Calculated properties

## SnGe4S5 (I4/mmm)
MACE-MPA-0 (machine-learned potential) results
lowest zone-center optical phonon frequency (negative if imaginary): -105.6 cm-1